With rSCAN, we obtain for Ca2TiO4 [P4122] (remark: doubtful: it includes the strain energy of another functional's geometry) a formation enthalpy of -3.4 eV/atom. Calculations on ordered Sr0.5Ca0.5O [P-3m1, #164] (P-3m1 configuration, 12% heteroatomic pairs) with PBEsol yield a formation enthalpy of -2.8 eV/atom.